Simulation summary

Within r²SCAN+rVV10, FrInBi₂ [C2/c] is found to have a mean Bader basin volume V_Bader of Fr of 42.8 Å^3, a mean Bader basin volume V_Bader of In of 28.7 Å^3 and a mean Bader basin volume V_Bader of Bi of 44.8 Å^3.
Rb₄PdSi₂O₇ [P1̄] was studied in r2SCAN, where its mean Bader basin volume V_Bader of Rb equals 26.4 Å^3, its mean Bader basin volume V_Bader of Pd equals 22.3 Å^3, its mean Bader basin volume V_Bader of Si equals 2.9 Å^3 and its mean Bader basin volume V_Bader of O equals 17.5 Å^3.
Within r2SCAN, MoNi₉Sn₂ [P4/mmm] is found to have a mean Bader basin volume V_Bader of Mo of 12.9 Å^3, a mean Bader basin volume V_Bader of Ni of 11.6 Å^3 and a mean Bader basin volume V_Bader of Sn of 14.9 Å^3.
HfGaSi [Cmcm] was studied in r2SCAN, where its mean Bader basin volume V_Bader of Hf equals 14.2 Å^3, its mean Bader basin volume V_Bader of Ga equals 17.7 Å^3 and its mean Bader basin volume V_Bader of Si equals 18.7 Å^3.
MgAu₇ [I4/mmm] was studied in r2SCAN, where its mean Bader basin volume V_Bader of Mg equals 5.5 Å^3 and its mean Bader basin volume V_Bader of Au equals 19.1 Å^3.
Within r2SCAN, LiMgPdSb [F4̄3m] is found to have a mean Bader basin volume V_Bader of Li of 3.5 Å^3, a mean Bader basin volume V_Bader of Mg of 6.5 Å^3, a mean Bader basin volume V_Bader of Pd of 26.4 Å^3 and a mean Bader basin volume V_Bader of Sb of 32.3 Å^3.
Within r2SCAN, YbZn13 [Fm-3c] is found to have a mean Bader basin volume V_Bader of Yb of 18.6 Å^3 and a mean Bader basin volume V_Bader of Zn of 15.1 Å^3.
Within r2SCAN, ScPd₂Al [P4/mmm] is found to have a mean Bader basin volume V_Bader of Sc of 10.5 Å^3, a mean Bader basin volume V_Bader of Pd of 22.9 Å^3 and a mean Bader basin volume V_Bader of Al of 7.9 Å^3.
C₉H₉ClO₃ [P2₁] was studied in r²SCAN+rVV10, where its mean Bader basin volume V_Bader of C equals 9.2 Å^3, its mean Bader basin volume V_Bader of H equals 5.8 Å^3, its mean Bader basin volume V_Bader of O equals 16.1 Å^3 and its mean Bader basin volume V_Bader of Cl equals 31.0 Å^3.
PdSeS [C2/m] was studied in r2SCAN, where its mean Bader basin volume V_Bader of Pd equals 18.2 Å^3, its mean Bader basin volume V_Bader of Se equals 23.1 Å^3 and its mean Bader basin volume V_Bader of S equals 20.4 Å^3.
Within r2SCAN, K2TiO3 [Cmcm] is found to have a mean Bader basin volume V_Bader of K of 18.9 Å^3, a mean Bader basin volume V_Bader of Ti of 7.7 Å^3 and a mean Bader basin volume V_Bader of O of 16.5 Å^3.
Within r2SCAN, NaBaScF₆ [P3̄1c] is found to have a mean Bader basin volume V_Bader of Na of 7.9 Å^3, a mean Bader basin volume V_Bader of Ba of 26.7 Å^3, a mean Bader basin volume V_Bader of Sc of 8.1 Å^3 and a mean Bader basin volume V_Bader of F of 17.8 Å^3.
La₁₂GaSi₅ [Immm] was studied in r2SCAN, where its mean Bader basin volume V_Bader of La equals 29.3 Å^3, its mean Bader basin volume V_Bader of Ga equals 40.6 Å^3 and its mean Bader basin volume V_Bader of Si equals 29.9 Å^3.
Ca3AlBi3 [Cmce] was studied in r²SCAN+rVV10, where its mean Bader basin volume V_Bader of Ca equals 16.1 Å^3, its mean Bader basin volume V_Bader of Al equals 12.0 Å^3 and its mean Bader basin volume V_Bader of Bi equals 54.1 Å^3.
C₁₀H₁₀AgBF₄N₄S [P2₁2₁2] was studied in r²SCAN+rVV10, where its mean Bader basin volume V_Bader of F equals 16.5 Å^3.
Within r²SCAN+U+rVV10, Hg₃VSe₂F₆ [C2/m] is found to have a mean Bader basin volume V_Bader of Hg of 22.3 Å^3, a mean Bader basin volume V_Bader of V of 6.5 Å^3, a mean Bader basin volume V_Bader of Se of 26.2 Å^3 and a mean Bader basin volume V_Bader of F of 13.5 Å^3.
Hg₃MoTe₂F₆ [C2/m] was studied in r²SCAN+U+rVV10, where its mean Bader basin volume V_Bader of Hg equals 25.6 Å^3, its mean Bader basin volume V_Bader of Mo equals 10.6 Å^3, its mean Bader basin volume V_Bader of Te equals 31.1 Å^3 and its mean Bader basin volume V_Bader of F equals 14.9 Å^3.
Within r2SCAN, La₈RuZn₂ [C2/m] is found to have a mean Bader basin volume V_Bader of La of 30.5 Å^3, a mean Bader basin volume V_Bader of Ru of 32.5 Å^3 and a mean Bader basin volume V_Bader of Zn of 31.8 Å^3.
Within r²SCAN+U, angelellite (Fe₄O₃(AsO₄)₂) is found to have a mean Bader basin volume V_Bader of Fe of 7.8 Å^3, a mean Bader basin volume V_Bader of As of 7.5 Å^3 and a mean Bader basin volume V_Bader of O of 13.1 Å^3.
Within r2SCAN, LaRh₆GeSi₃ [P6̄m2] is found to have a mean Bader basin volume V_Bader of La of 19.0 Å^3, a mean Bader basin volume V_Bader of Rh of 16.6 Å^3, a mean Bader basin volume V_Bader of Ge of 11.4 Å^3 and a mean Bader basin volume V_Bader of Si of 11.8 Å^3.
Sc7C2Sb3 [Cmmm] was studied in r2SCAN, where its mean Bader basin volume V_Bader of Sc equals 12.1 Å^3, its mean Bader basin volume V_Bader of C equals 17.1 Å^3 and its mean Bader basin volume V_Bader of Sb equals 38.5 Å^3.
Ag6SnSb [Pmm2] was studied in r2SCAN, where its mean Bader basin volume V_Bader of Ag equals 18.1 Å^3, its mean Bader basin volume V_Bader of Sn equals 21.1 Å^3 and its mean Bader basin volume V_Bader of Sb equals 23.3 Å^3.
Y₄GeAs₃ [Pm3̄m] was studied in r2SCAN, where its mean Bader basin volume V_Bader of Y equals 15.9 Å^3, its mean Bader basin volume V_Bader of Ge equals 33.8 Å^3 and its mean Bader basin volume V_Bader of As equals 33.8 Å^3.
C20H14N2 [P21] was studied in r²SCAN+rVV10, where its mean Bader basin volume V_Bader of C equals 10.7 Å^3, its mean Bader basin volume V_Bader of H equals 6.6 Å^3 and its mean Bader basin volume V_Bader of N equals 16.0 Å^3.